Simulation summary

Formula & Space group & Case & Theory & Remark & Result \\
\hline
ZrHf$_{3}$S$_{8}$ & R$\bar{3}$m & +3.6% uniaxial deformation along [1$\bar{1}$00], cell otherwise fixed & GLLB-SC & - & hole effective mass m$_{h}$* harmonically averaged over directions 0.449 mₑ \\
C$_{10}$H$_{7}$P$_{3}$ & P$\bar{1}$ & - & DFT-LDA & doubtful & hole effective mass m$_{h}$* harmonically averaged over directions 2.829 mₑ \\
Pt$_{3}$V$_{2}$ & I4/mmm & - & PET-OMAD-S (machine-learned potential) & - & elastic modulus C$_{44}$ 122.1 GPa; ν (Hill average) 0.294; isotropic aggregate V$_{P}$ 5.063 km s⁻¹; v$_{t}$ (polycrystal) 2.736 km s⁻¹; θ$_{D}$ from elastic constants 377.2 K \\
YNi2Ga & P63/mmc & - & DFT (r2SCAN) & - & atomic volume 16.3 Å³ per atom \\